When F_O–S_O in beta-gallium sesquioxide [C2/m] (charge state +1, at the O site coordinated by 3 Ga at 1.84–1.94 Å) is calculated with DFT (r2SCAN), the Bader charge of Ga (one atom 2.1 Å from the defect's centre) is 1.93 e, the Bader charge of Ga (one atom 2.5 Å from the defect's centre) is 2.00 e, the Bader charge of Ga (one atom 2.6 Å from the defect's centre) is 1.77 e, the Bader charge of O (mean over 3 atoms 2.7 Å from the defect's centre) is -1.30 e, the Bader charge of Ga (one atom 2.8 Å from the defect's centre) is 1.90 e and the Bader charge of O (one atom 2.9 Å from the defect's centre) is -1.29 e.